[transition-state theory on r²SCAN+rVV10] clean (111) facet of Cu, reaction AcOH → C2H3O2* + H* (by C-H scission; AcOH = acetic acid), cell footprint 0.88 nm², gas pressure set to 10 Pa (remark: this method missed its lab check on sticking probabilities; assumes that the H is carried off; with estimated vibrations): log10 of the net rate per site in s⁻¹, ignoring competing reactions (150 °C) = -4.9, log10 of the net rate per site in s⁻¹, ignoring competing reactions (250 °C) = -3.7, log10 of the net rate per site in s⁻¹, ignoring competing reactions (350 °C) = -2.9, log10 of the net rate per site in s⁻¹, ignoring competing reactions (450 °C) = -2.3
[DD-r²SCAN] monoclinic HfO2 (space group P21/c), Te on O's site, on the O site with 3 Hf neighbours at a mean 2.08 Å, net spin 1 μB at charge +1 and 0 μB at charge 0 (remark: it has rearranged away from the named sites; one charge is never the lowest (negative U); such values missed their lab check): relaxation energy (charge +1, from the geometry of charge 0) = 1.00 eV, Huang Rhys factor (charge +1, from the geometry of charge 0) = 37, effective phonon energy (charge +1, along the +1/0 configuration coordinate) = 21 meV, relaxation energy (charge 0, from the geometry of charge +1) = 1.16 eV, Huang Rhys factor (charge 0, from the geometry of charge +1) = 42, effective phonon energy (charge 0, along the +1/0 configuration coordinate) = 23 meV
[DD-r²SCAN] alpha-quartz silica, B–C defect pair (B_{Si}–C_{O}), most stable geometry for each charge state (remark: not checked against measurements): relaxation volume (charge 0) = -11.8 Å³
[r2SCAN] the (0001) twin boundary in WC-type MoP: shortest Mo-Mo distance = 3.18 Å, shortest Mo-P distance = 2.44 Å, shortest P-P distance = 3.17 Å
[r²SCAN + T-matrix and Boltzmann transport] indium gallium zinc oxide (ZnInGaO4) (space group R3m), Zn-site Fe (Fe_{Zn}), ordered model, q = +1, spin moment 5 μB, without phonon-carrier scattering, n_def = 1×10²⁰ cm⁻³ (remark: this method missed its lab check on dopants that give free carriers; the defect's scattering is probably a little low; leaves out scattering by the defect's spin or reorientation; the real, disordered material conducts heat much less well): lattice thermal conductivity at 300 K (perpendicular to c) = 26.0 W/(m K), lattice thermal conductivity at 300 K (along c) = 19.2 W/(m K)
[r²SCAN ΔSCF] diamond cubic Si (space group Fd-3m), Ga on Si's site next to interstitial Cu, charge 0, atom: Cu with 1 Ga at 2.39 Å and 9 Si at 2.47 to 2.81 Å, part of the defect (remark: such values missed their lab check, which had only other elements; one k-point can split like atoms by about 0.3 eV): core-level Cu 2p binding-energy shift (relative to interstitial Cu at charge +1) = -0.60 eV, initial-state part of the Cu 2p shift (relative to interstitial Cu at charge +1) = -0.61 eV, final-state (screening) part of the Cu 2p shift (relative to interstitial Cu at charge +1) = 0.01 eV
[transition-state theory on rev-vdW-DF2//r²SCAN+rVV10] clean (110) facet of W, (cyclopentadienyl)tris(dimethylamido)hafnium adsorbed on a full inhibitor layer of diethyl sulfide (bound by Et2S → C2H5S* + C2H5*; 2.7 per nm²), less one molecule per cell,, 1.48 nm² surface unit cell (remark: not checked against measurements; the inhibitors move aside, over an unknown barrier; with estimated vibrations): log10 of the rate constant of molecular desorption in s⁻¹ (150 °C) = 12.0
[PBEsol + Landauer transport] oxygen-containing 77° asymmetric GB with boundary planes (9 -5 -4 -3) and (-3 8 -5 -7) in hcp ruthenium, minimum-energy arrangement found, solute density 2.17 atoms nm⁻² (remark: the same calculation in r2SCAN missed its lab check on pure metals' clean boundaries; the solute changed the boundary's structure): specific resistance added to the clean boundary's = 0.073 fΩ m², specific resistance = 0.780 fΩ m², mean electron reflection probability (incident from the (9 -5 -4 -3) grain) = 53.5 %, mean electron reflection probability (incident from the (-3 8 -5 -7) grain) = 57.0 %, Landauer conductance per area = 0.7089 ×10¹⁵ S/m²
[r²SCAN+rVV10] Ba-alloyed SrTiO3 perovskite with 1 Ba on the Sr sublattice per 4 formula units, epitaxial (001) film, misfit strain 0%, Pm symmetry, a ≤ b in pseudocubic notation (remark: not checked against measurements; for one orientation of the dopants; the cell is polar, so this may be a frozen ferroelectric's response; omits the quantum motion that keeps real SrTiO3 non-polar; includes local shifts around the defects): ionic polarization from formal charges = 14.0 μC/cm²
[scalar-relativistic r²SCAN] an isolated pair of neutral Ar and Ni atoms, lowest electronic state found: highest occupied orbital energy (1.8 Å apart) = -3.36 eV, highest occupied orbital energy (2 Å apart) = -4.23 eV, highest occupied orbital energy (2.2 Å apart) = -4.31 eV, highest occupied orbital energy (2.4 Å apart) = -4.31 eV, highest occupied orbital energy (2.6 Å apart) = -4.42 eV, highest occupied orbital energy (2.8 Å apart) = -4.56 eV
[r²SCAN+rVV10] one rhodium atom on an unsupported 1T-phase PtS2 monolayer with one sulfur vacancy on the upper side, adatom arriving from the upper side, at its relaxed position: Bader charge of Rh = 0.31 e, Hirshfeld moment of Rh = 1.01 μB, net spin moment = 1 μB, shortest Rh-Pt distance = 2.51 Å
[DD-PBE0] hydrogen interstitial (H_i) in a-In-Ga-Zn-O with In:Ga:Zn = 3:1:1, structure 5, 168 atoms per cell (remark: a learned potential made the glass; the activation energy is too high, to judge by measurements; the highest saddle's energy is only estimated): long-range migration barrier from the deepest site (charge +1) = 1.35 eV
[HSE06] hydrogen interstitial (H_i) in a-In-Ga-Zn-O with In:Ga:Zn = 2:1:1, mean over 4 sites in a 1 In + 1 Ga environment (remark: a learned potential made the glass; probably too shallow; leaves out levels buried in the valence band): filled Kohn-Sham level of H relative to the conduction band minimum (charge -1) = -2.04 eV
[LAK on r²SCAN geometries] GaAs (F-43m) at a substitutional Cd doping level of 3.4×10²⁰ cm⁻³ (Ga-site dopant fraction x = 1.56%), periodic charge-neutral doping, pristine r2SCAN lattice constants, SOC not included (remark: the same calculation in HSE06 missed its lab check): calculated change in the band gap on doping (between the host-like band edges) = -0.056 eV
[rev-vdW-DF2 on r²SCAN+rVV10 geometries] B/P co-doped amorphous silica (3 B and 2 P per 14 Si, Si28B6P4O75 supercell), reaction Si-O + H2O → Si-OH + H-O of one molecule with one Si-O bond, for one 1.62 Å Si–O bond chosen for its low-energy transition state, attacked Si coordinated by 4 O, leaving O by 2 Si, Si–O–Si angle 133° (remark: the same calculation in r2SCAN+rVV10 missed its lab check on reaction energies; the glass is a bond-switching model): reaction energy (from the free gas and the empty glass, negative if favourable) = -0.54 eV
[harmonic transition-state theory on r²SCAN+rVV10//rev-vdW-DF2] reaction Nb(CH3)2* + H* → Nb(CH3)* + CH4* on Si-terminated NbSi2(10-12) (remark: the same calculation in rev-vdW-DF2 missed its lab check on barriers; a bond is so stretched that an adsorbate may be little more than its pieces; the surface itself rearranges; the saddle is only one stage's, and another may be higher; the path may not begin at the reactant's pose; DFT didn't follow the whole path): log10 of the forward rate constant in s⁻¹ (200 °C, per site at unit coverages) = 2.5, log10 of the forward rate constant in s⁻¹ (300 °C, per site at unit coverages) = 4.4, log10 of the forward rate constant in s⁻¹ (400 °C, per site at unit coverages) = 5.7
[ωB97M-V//r²SCAN+rVV10] β-phase ZrF4(-111), reaction Zr* + 4 F* + CO(g) → Zr vacancy + ZrF4(CO)(g) at a top Zr atom (originally bonded to 6 F), surface unit cell of 1.80 nm² (remark: not checked against measurements): overall reaction energy per atom removed = 2.44 eV
[HSE06 on r²SCAN geometries (VASP)] GaP (space group F-43m), Si on P's site at the coherent twin boundary on (111), a rotation twin, charge -1, relative to its site in the bulk on the polar fault's lower-energy side (remark: not checked against measurements; uncertain by about 0.005 eV from the potential step across the fault): site energy (1.2 Å from the fault's middle towards the cation face, in hexagonal stacking) = 0.007 eV, site energy (2.0 Å from the fault's middle towards the anion face, in cubic stacking) = 0.002 eV, site energy (4.3 Å from the fault's middle towards the cation face, in cubic stacking) = -0.001 eV
[r²SCAN-D4//ωB97X-D3(BJ)] electron-impact cracking of AlClBr gas to AlBr⁺ + Cl + 2e⁻ (remark: not checked against measurements): thermochemical threshold energy at 0 K = 12.15 eV
[r²SCAN+rVV10//rev-vdW-DF2] Mo(PhEt)2 adsorbed on Mo(110) precovered with 4.6 H per nm², 1.75 nm² cell, PhEt: ethylbenzene (remark: the same calculation in rev-vdW-DF2 missed its lab check on clean surfaces): adsorption energy (negative if bound) = -2.24 eV, change in adsorption energy from the clean surface (positive if weaker) = 0.27 eV
[HSE06 ΔSCF on r²SCAN+rVV10 geometries] β-Si3N4(0001) with 6.0 F and 6.0 NH per nm², surface F atom (bonded to Al of the adsorbate; accepting an H bond from N; 0.8 Å above the adsorbate-free surface's top heavy atom) beside reacted AlMe3 (split into C2H6AlF (with F from the slab, with no bond to the surface) and CH3 (on Si)), θ = 0.67 nm⁻² (remark: its lab check passed, but had no case like this; other products may be lower): core-level F 1s binding energy (from the vacuum level of the adsorbate-free surface, calibrated to one measured line) = 690.62 eV
[r2SCAN] molecular O2 interstitial defect in amorphous InZnO (In/Zn = 1/2), at a site beside a void where it rests at charge -1 as a superoxide ion, with O bonded to Zn at 2.08 Å, Zn at 2.15 Å, Zn at 2.49 Å, and O bonded to In at 2.22 Å, In at 2.47 Å, Fermi level at the conduction band minimum, against O2 gas (remark: a learned potential made the glass; not checked against measurements, and a related check on crystals missed; without dispersion; one site in one model; includes a lasting rearrangement of the glass): formation energy (charge -1) = 0.55 eV
[r²SCAN+rVV10] P42/nmc tetragonal modification of Hf0.5Zr0.5O2, coherent with the (011) plane of the polar phase at 0% biaxial strain, in its own most stable orientation, one SQS supercell (Hf16Zr16O64): mean Bader charge of Hf = 2.74 e, mean Bader charge of Zr = 2.70 e, mean Bader charge of O = -1.36 e
[r²SCAN ΔSCF on HSE06 geometries] HfO2 film on the Si(001) substrate, Si atom (bonded to 1 O at 1.67 Å, 2 Si at 2.39 to 2.45 Å and 1 Hf at 2.93 Å; 1.4 Å from the defect's centre; 0.2 Å into the Si from the interface) at an O vacancy (charge 0; 0.9 Å into the amorphous HfO2 from the interface) in a stack (remark: atoms' shifts narrowly missed their lab check; one small model of the interface; the frozen core made Si's shifts 12% too large in test molecules): core-level Si 2p binding-energy shift (relative to the mean line inside the Si without the defect) = 0.20 eV